Calculated properties

r²SCAN gives Ge6Si5C [P3m1] a DOS near E$_F$ (about ±0.4 eV) of 0.081 states/eV per atom.
PBEsol predicts that orthorhombic TiTaAl$_4$ [Imma, no. 74] (+2.4% biaxial strain in the (100) plane, other dimensions held) has a DOS near E$_F$ (about ±0.4 eV) of 0.502 states/eV per atom, a strain energy per atom of 15.93 meV atom⁻¹ and a direction-averaged in-plane stress σ$_{ip}$ (positive for tension) of 6.527 GPa.
LDA predicts that Ba3W2O8 [R-3m] (remark: doubtful) has a DOS near E$_F$ (about ±0.4 eV) of 0.590 states/eV per atom.
PBE predicts that trigonal Ti$_3$Ta$_2$NbC$_6$ [P3m1, no. 156] (+0.8% biaxial strain in the (0001) plane) has a DOS near E$_F$ (about ±0.4 eV) of 0.289 states/eV per atom.